DFT results

[PBEsol] manganese tungsten boride (MnW3B8) (#6): atomic volume = 8.7 Å3/atom